{"compound": "non-crystalline Si28Te72", "method": "r²SCAN with HSE06's shift", "remark": "a learned potential made the glass", "refractive index at 1550 nm": 2.948}